First-principles data

HSE06 (partly with r²SCAN force constants) + T-matrix and Boltzmann transport run on cubic aluminum arsenide, Co-on-Al substitution (CoAl), defect conc. 1E20/cm3, q = -1, 3 unpaired e⁻, excl. free-carrier scattering (remark: the same calculation in r2SCAN missed its lab check on dopants that give free carriers; leaves out scattering by the defect's spin or reorientation) finished: lattice thermal conductivity at 300 K with defect scattering from the mass difference only = 73.0 W m-1 K-1
PBEsol (partly with r²SCAN force constants) + T-matrix and Boltzmann transport run on silicon-I, substitutional Fe dopant (FeSi), q = -1, 1 unpaired spin, defect density 1e20 cm⁻³, without phonon-carrier scattering (remark: the same calculation in r2SCAN missed its lab check on dopants that give free carriers; leaves out scattering by the defect's spin or reorientation; rough, as its electronic state depends on the k-points) finished: LTC at 300 K with a 20 nm boundary MFP = 11.2 W m-1 K-1, LTC at 300 K with a 100 nm boundary MFP = 19.9 W m-1 K-1, LTC at 300 K with a 1000 nm boundary MFP = 27.2 W m-1 K-1
r²SCAN + T-matrix and Boltzmann transport run on c-boron arsenide, Ta at an interstitial site (Ta_i), defect charge +1, concentration 1e20 cm⁻³, carrier-phonon scattering not included (remark: this method missed its lab check on dopants that give free carriers) finished: phonon thermal conductivity at 300 K including only the defect's force-constant perturbation and not its mass = 78.3 W m-1 K-1
r²SCAN + T-matrix and Boltzmann transport run on zinc-blende AlP [F-43m], interstitial H, charge +1, no free-carrier scattering (remark: this method missed its lab check on dopants that give free carriers; the defect's scattering is probably a little low; rough, as an atom is too loosely held to be harmonic) finished: lattice thermal conductivity κL (300 K, 1e17 defects/cm³) = 105 W m-1 K-1, 300 K lattice thermal conductivity at a defect density of 1E18 cm-3 = 98.6 W m-1 K-1, phonon contribution to the thermal conductivity at 300 K with 1 × 10¹⁹ defects per cm³ = 79.0 W m-1 K-1, 300 K lattice thermal conductivity at a defect density of 1E20 cm-3 = 39.4 W m-1 K-1, lattice thermal conductivity at 300 K for a defect concentration of 1 × 10²¹ cm⁻³ = 9.75 W m-1 K-1